Simulation summary

tetragonal PdS, Pd vacancy, Wyckoff position 4j (0.47, 0.26, 0)
functional: r2SCAN with HSE06 band edges
(2+/0) thermodynamic transition level above the valence band edge: 0.37 eV
(2+/0) thermodynamic transition level below the conduction band edge: 0.48 eV

As2 Ba1 Ga2 (#14), As-site S, 4e site (0.29, 0.11, 0.97)
functional: HSE
remark: further charges may be stable
(+/−) thermodynamic transition level above the valence band edge: 1.33 eV
(+/−) thermodynamic transition level below the conduction band edge: 0.40 eV

Hf3 O8 Sr2 (#12), Sr vacancy
functional: r2SCAN with HSE06 band edges
(−/2−) thermodynamic transition level above the valence band edge: 1.67 eV
(−/2−) thermodynamic transition level below the conduction band edge: 4.28 eV

Ga2O3 (Pbcn), N on O's site, site 8d at 0.15 0.39 0.4
functional: HSE
remark: further charges may be stable
(3+/+) thermodynamic transition level above the valence band edge: 1.43 eV
(3+/+) thermodynamic transition level below the conduction band edge: 2.86 eV
(+/0) thermodynamic transition level above the valence band edge: 1.85 eV
donor ionization energy (+/0): 2.44 eV
acceptor ionization energy (0/−): 2.19 eV
(0/−) thermodynamic transition level below the conduction band edge: 2.10 eV
observed: Ga2O3 (β, C2/m): defect level above the valence band = 0.165 eV (film, for N, acceptor)